Calculated properties

Rh₈Zn [No. 139] was studied in r²SCAN, where its reflectance at a wavelength of 450 nm equals 74 %, its reflectance at a wavelength of 550 nm equals 77 %, its reflectance at a wavelength of 633 nm equals 79 % and its reflectance at a wavelength of 650 nm equals 79 %. Within r²SCAN, Ca2InN [Cmcm] is found to have a reflectance at a wavelength of 450 nm of 40 %, a reflectance at a wavelength of 550 nm of 42 %, a reflectance at a wavelength of 633 nm of 46 % and a reflectance at a wavelength of 650 nm of 47 %.